Calculated properties

* NiGeS₃ in No. 12, conduction-band electrons: HSE06 with spin–orbit coupling thermopower S with 1e+18 carriers/cm³ at 300 K -534 uV/K, thermopower S with 1e+19 carriers/cm³ at 300 K -337 uV/K, thermopower S with 1e+20 carriers/cm³ at 300 K -158 uV/K, thermopower S with 1e+21 carriers/cm³ at 300 K -74 uV/K
* TaS5 in P21/m, holes: r2SCAN with spin–orbit coupling (remark: The undoped crystal's own electrons and holes change the coefficient by 10 μV/K or more up to 10²¹ per cm³ at 300 K, up to 10²¹ at 600 K and up to 10²¹ at 900 K, and the second set's often at heavier doping and lower temperature too. Those values, of which some even have their sign reversed, hang on the overlap, and on giving electrons and holes the same relaxation time. r2SCAN can close a real gap. HSE06 gives these bands no gap) thermopower S with 1e+20 carriers/cm³ at 300 K -7 uV/K